formula	space group	system	theory	remark	harmonic average of the effective mass of holes over crystal directions [m0]	experimental value
Ga3AsP2O12	No. 5	+1.6% biaxial strain in the (001) plane, other dimensions held	r2SCAN	doubtful	3.785	-
ordered Ge1.5Si1.5N4	No. 174	-	PBE	doubtful	4.796	-
Ca5OS4	I4/mmm	-	LDA	-	0.489	-
TiO2	No. 60	on the lattice of SnO2	PBE	-	1.577	unstrained TiO2 (anatase, I41/amd): hole mass 0.8 m_e (298 K)
CuCl	No. 216	on the lattice of CuBr	PBE	doubtful: the gap is so narrow that the bands may be inverted	0.786	unstrained CuCl (F-43m): hole mass 2 m_e (from emission band temperature shift, exciton-electron collision emission)
PbCd2BeSe4	No. 25	-	GLLB-SC	-	0.489	-
CaH4ZnO4	-	two-dimensional crystal, +1% biaxial strain in its plane	rev-vdW-DF2	doubtful	1.267	-
cubic perovskite TaAgO3	-	on the lattice of KTaO3	r2SCAN	-	1.642	-